Computed values

formula, symmetry, system, functional, result
Nb8Zr, "R-3, no. 148", (0001) facet, DFT-r2SCAN, work function 3.7 eV
TiHfBiTlO6, "R3m, no. 160", -, DFT-r2SCAN, energy of formation -2.5 eV per atom
Cr12O19, "R-3, no. 148", -, r2SCAN+U, volume 11 Å³ per atom
InPt3Fe9LaSrSb36, "P3, no. 143", -, DFT-r2SCAN, energy of formation -0.2 eV per atom